First-principles data

NiSi2 (111)/1L-PdSe2 contact by r²SCAN+rVV10 with HSE06 band edges (remark: the sheet didn't stay whole; this method failed a lab check: a barrier's change between two contacts, against spectra) → electron injection barrier 0.962 eV, hole injection barrier 1.283 eV
TaS3 (10-1)/MgF2 (110) by r²SCAN+rVV10 with HSE06 band edges (remark: this method failed a lab check: a barrier's change between two metals on one substrate) → electron injection barrier 3.07 eV, hole injection barrier 6.56 eV
Sb (01-12)/1L-α-In2Se3 (octahedral In down) contact by r²SCAN+rVV10 with HSE06 band edges (remark: this method failed a lab check: a barrier's change between two contacts, against spectra) → electron injection barrier -0.361 eV, hole injection barrier 1.899 eV
Al0.6Ta0.4O1.9/4H-SiC interface by r²SCAN with hybrid band edges (remark: a learned potential made the glass; this method failed a lab check: barrier for electrons) → CBO (Al0.6Ta0.4O1.9 relative to 4H-SiC) 0.766 eV
Rh2Si/Si (001) metal-semiconductor junction, with segregated Ir by r²SCAN with HSE06 band edges (remark: this method failed its lab check) → electron injection barrier 0.72 eV, hole injection barrier 0.40 eV
Sn(100) on PbWO4(001) (scheelite structure) by r²SCAN+rVV10 with HSE06 band edges → electron injection barrier 1.12 eV
P-3m1 ZrTe2(0001) on P4mm BaTiO3(100) by r²SCAN+rVV10 with HSE06 band edges (remark: this method failed a lab check: a barrier's change between two metals on one substrate) → electron injection barrier 2.63 eV, hole injection barrier 0.65 eV
PdSi/Si (001) metal-semiconductor junction, with segregated Ge by r²SCAN with HSE06 band edges (remark: this method failed its lab check) → electron injection barrier 0.61 eV, hole injection barrier 0.51 eV
Pm-3m LaSn3(111) on I-42d MgGeP2(100) by r²SCAN+rVV10 with HSE06 band edges (remark: this method failed a lab check: a barrier's change between two metals on one substrate) → electron injection barrier 0.82 eV, hole injection barrier 1.26 eV
Lu/c-BN (001) metal-semiconductor junction by r²SCAN with HSE06 band edges (remark: this method failed its lab check) → electron injection barrier 3.48 eV, hole injection barrier 2.30 eV
Ca/AlSb (001) metal-semiconductor junction by r²SCAN with HSE06 band edges (remark: this method failed a lab check: a barrier's change between two contacts on one III–V crystal; this method failed a lab check: a barrier's change between two nitrides or other such compounds on Si or Ge) → electron injection barrier 0.48 eV, hole injection barrier 1.10 eV
NiZn/Si (110) metal-semiconductor junction by r²SCAN with HSE06 band edges (remark: this method failed its lab check) → electron injection barrier 0.49 eV, hole injection barrier 0.63 eV
TaV2/c-BN (001) metal-semiconductor junction by r²SCAN with HSE06 band edges (remark: this method failed its lab check) → electron injection barrier 3.04 eV, hole injection barrier 2.75 eV
TiC/GaP (001) metal-semiconductor junction by r²SCAN with HSE06 band edges (remark: this method failed a lab check: a barrier's change between two contacts on one III–V crystal; this method failed a lab check: a barrier's change between two nitrides or other such compounds on Si or Ge) → electron injection barrier 0.96 eV, hole injection barrier 1.27 eV
PdGa (110)/La2SiO5 (100) by r²SCAN+rVV10 with HSE06 band edges (remark: this method failed a lab check: a barrier's change between two metals on one substrate) → electron injection barrier 2.73 eV, hole injection barrier 3.51 eV
RhSn2/4H-SiC (0001) metal-semiconductor junction by r²SCAN with HSE06 band edges (remark: this method failed its lab check) → electron injection barrier 1.62 eV, hole injection barrier 1.51 eV
Sc3RuC4/InAs (001) metal-semiconductor junction by r²SCAN with HSE06 band edges (remark: this method failed its lab check) → electron injection barrier -0.65 eV, hole injection barrier 0.90 eV
monolayer MoSi2N4 on W(110) by r²SCAN+rVV10 with HSE06 band edges (remark: this method failed a lab check: a barrier's change between two contacts, against spectra) → electron injection barrier 0.46 eV, hole injection barrier 1.917 eV
H interstitial at the MoSi2(001)/Si(110) interface, 1.59×10¹⁴/cm² by r2SCAN meta-GGA (remark: an idealized interface; this method failed its lab check) → electron Schottky barrier height 0.52 eV, φ_B,p 0.26 eV
Rh2P/GaN (10-10) metal-semiconductor junction by r²SCAN with HSE06 band edges (remark: this method failed its lab check) → electron injection barrier 1.10 eV, hole injection barrier 2.05 eV
LuPd (110)/CaCrO4 (110) by r²SCAN+rVV10 with HSE06 band edges (remark: this method failed a lab check: a barrier's change between two metals on one substrate) → electron injection barrier 0.30 eV, hole injection barrier 3.26 eV
LaS/SiGe (110) metal-semiconductor junction by r²SCAN with HSE06 band edges (remark: this method failed its lab check) → electron injection barrier 0.93 eV, hole injection barrier 0.10 eV
ZrW2/ZnO (0001) metal-semiconductor junction by r²SCAN with HSE06 band edges (remark: this method failed its lab check) → electron injection barrier -1.44 eV, hole injection barrier 3.94 eV
WSi2 (101)/SrN6 (011) by r²SCAN+rVV10 with HSE06 band edges (remark: this method failed a lab check: a barrier's change between two metals on one substrate) → electron injection barrier 1.59 eV, hole injection barrier 3.33 eV